ZrMo₂ (I4₁/amd, tetragonal), (001) biaxial strain, ε_∥ = -0.8% | PBEsol+SOC | density of states within about 0.4 eV of the Fermi energy: 0.633 states/eV per atom
(112̄0)-oriented TiClF surface (P6₃/mmc, hexagonal), 4.0 Å slab | LDA | magnetic moment per atom: 0.44 μ_B/atom
HfZrTa₂O₈ (I4̄, tetragonal) | MACE-MPA-0 (machine-learned potential) (remark: doubtful: the cell and its end members may not have kept one structure) | formation energy referenced to the I4̄2m phases of HfZr₃O₈ and HfTa₃O₈: -42.68 meV per atom
VGe2Sb (R3m), (11-20) surface, 5.5 Å film | PBEsol | workfunction: 4.30 eV